First-principles data

silica [C222₁]
functional: DFT-r2SCAN
formation enthalpy: -3.01 eV per atom
experimental value: SiO2 (tridymite): formation enthalpy = -217.1 kcal/mol, or -3.138 eV/atom